DFT results

Formula, Space group, Functional, Result
NaGeWO5, C2/c, r2SCAN+U, "electrons per atom (filled shells, Ge 4s) 0.5; band centre from the valence band top (filled shells, Ge 4s) -9.26 eV; electrons per atom (filled shells, Ge 4p) 0.9; band centre from the valence band top (filled shells, Ge 4p) -6.18 eV; electrons per atom (filled shells, W 5d) 3.2; band centre from the valence band top (filled shells, W 5d) -5.28 eV"
CaIn2Ge, P4/mmm, r2SCAN meta-GGA, interband ε2 (3 eV) 8.3; interband ε2 (5 eV) 3.9
LiBaAlAs2, C2/m, r2SCAN shifted to the HSE06 gap, refractive index at 589 nm (along a) 3.22; refractive index at 589 nm (along b) 3.48; refractive index at 589 nm (perpendicular to the ab plane) 3.59
LaCeHgO2, I4mm, r2SCAN meta-GGA, states at the Fermi level per eV per atom of its element (La 5d) 0.52; states at the Fermi level per eV per atom of its element (La 4f) 0.12; states at the Fermi level per eV per atom of its element (Ce 5d) 0.36; states at the Fermi level per eV per atom of its element (Ce 4f) 0.53; states at the Fermi level per eV per atom of its element (Hg 5d) 0.008; states at the Fermi level per eV per atom of its element (O 2p) 0.047
CaMgSi2P4, I-4, r2SCAN meta-GGA, distance to the next valence band 0.56 eV
ordered ZnIn0.5Al0.5, R-3m, r2SCAN meta-GGA, quadrupole coupling size (In) 168 MHz; highest NQR line (In) 28.1 MHz; field gradient Vzz (Al) -2.17 ×10²¹ V/m²; field gradient's asymmetry (Al) 0.00; quadrupole coupling size (Al) 7.69 MHz; highest NQR line (Al) 2.31 MHz
EuMgCdP2, P3m1, r2SCAN meta-GGA, formation energy -1.0 eV per atom
RbTe6, C2/c, r2SCAN+rVV10, mean Bader basin volume (Rb) 27.0 Å³; mean Bader basin volume (Te) 37.3 Å³